Simulation summary

Q: What does PET-OMat-S (machine-learned potential) give for Na3Sr3Sb2Bi (space group #189)?
A: The bulk modulus K is 27 GPa.

Q: What does r2SCAN give for the (10-10) surface of GdPdIn (space group #189) (13.1 Å thick film)?
A: The vacuum work function is 3.32 eV.

Q: What does r2SCAN+SOC give for hexagonal WN (space group #187)?
A: The density of electronic states g(E) within roughly 0.4 eV on either side of the Fermi level is 0.514 states/eV per atom.

Task: estimate the PBEsol result for the point defect Mo(Ti) in Ti4Co7Ge6 (space group #229) (1 out of 8).
Answer: substitution energy 2.01 eV

Task: estimate the SCAN result for Ba2LiAg3In2Ge2 (space group #25) (remark: doubtful: it includes the strain energy of another functional's geometry).
Answer: alloy formation enthalpy from the P-4m2 parent compounds Ba2LiAg3In4 and Ba2LiAg3Ge4 5.358 meV/atom

Task: estimate the PBEsol result for Mg5ZnGeO8 (space group Immm).
Answer: average distance between Zn and its 6 nearest neighbours 2.130 Å

Task: estimate the HSE06 result for a vanadium dopant on a W site in a sheet of WOF3 (1 out of 4).
Answer: density of electronic states g(E) within roughly 0.4 eV on either side of the Fermi level 0.105 states/eV per atom, near-EF spin polarization -36.91 %, cell spin magnetic moment 1 Bohr magnetons and maximum local spin moment 0.776 Bohr magnetons

Task: estimate the r2SCAN result for the neutral point defect Vac(V) (site 1 of 3) in V7Ge (space group #139) (32-atom simulation cell).
Answer: density of electronic states g(E) within roughly 0.4 eV on either side of the Fermi level 1.146 states/eV per atom

Task: estimate the r2SCAN result for the (110) surface of Ag5Al4 (space group I4/mmm) (12.3 Å film) (remark: doubtful).
Answer: density of electronic states g(E) within roughly 0.2 eV on either side of the Fermi level 0.267 states/eV per atom

Q: What does r2SCAN give for ScInZnSe3 (space group #11)?
A: The theoretical VBM–CBM gap is 1.15 eV.

Task: estimate the MS-PBEl result for Nb2V3Ru3 (space group Cmmm) (remark: doubtful: it includes the strain energy of another functional's geometry).
Answer: alloy formation enthalpy from the Cmmm parent compounds V5Ru3 and Nb5Ru3 43.78 meV/atom

Task: estimate the PBEsol result for a neutral In vacancy (next to 4 In, 7 Mg and 1 Zn) in Mg4ZnIn5 (space group P-1) (30-atom cell, from the pure elements).
Answer: formation energy E_f 0.71 eV

Q: What does HSE06 give for TiNb2Ga2 (space group #127)?
A: The density of electronic states g(E) within roughly 0.2 eV on either side of the Fermi level is 0.524 states/eV per atom.

Q: What does LDA give for the (110) surface of Zr2MoCu (space group #123) (4.7 Å thick film)?
A: The theoretical VBM–CBM gap is 0.00 eV.

Task: estimate the r2SCAN result for hexagonal YGaO3 (space group #185).
Answer: mean atomic volume 12.3 Å3/atom

Task: estimate the r2SCAN result for the (10-10) surface of MgHfAs2 (space group #166) (5.5 Å thick film) (remark: doubtful: it includes the strain energy of another functional's geometry).
Answer: γ_surf 1.14 J/m^2

Task: estimate the SOGGA result for the neutral point defect Vac(V) in a sheet of MgV2O2F8 (relative to the pure elements, supercell of 26 atoms) (remark: doubtful: it includes the strain energy of another functional's geometry).
Answer: formation energy E_f 15.03 eV

Q: What does MACE-MPA-0 (machine-learned potential) give for the neutral point defect V(Na) in NaAgF4 (space group #140) (relative to the pure elements, supercell of 24 atoms)?
A: The formation energy E_f is 5.88 eV.

Q: What does PBEsol give for the point defect B(Te) in paratellurite (TeO2) (1 out of 8)?
A: The theoretical max. energy gap near EF is 2.454 eV and the theoretical ε(lowest unoccupied) − ε(highest occupied) is 0.000 eV.
As measured, undoped TeO2 (α, P41212) has an optical gap of 3.75 eV.

Task: estimate the r2SCAN result for Ir3Zn2 (space group #166).
Answer: theoretical VBM–CBM gap 0.00 eV

Task: estimate the PBEsol result for La4CoBi2 (space group I4/mmm).
Answer: ΔEf -0.68 eV/atom

Q: What does PET-OMat-S (machine-learned potential) give for the (110) surface of Ir3Ni (space group #123) (3.8 Å thick film)?
A: The γ_surf is 2.66 J/m^2.

Q: What does r2SCAN+SOC give for a neutral Mo vacancy in Nb2WMo (space group P4/mmm) (32-atom cell, from the pure elements) (remark: doubtful: it includes the strain energy of another functional's geometry)?
A: The formation energy E_f is 3.12 eV.

Task: estimate the PBEsol result for the point defect Mg(Ga) in CsCl-type CoGa (1 out of 16).
Answer: lattice constant a 2.859 Å, average of the 8 shortest interatomic distances from the doping site 2.535 Å and relative change in volume per atom 0.516 %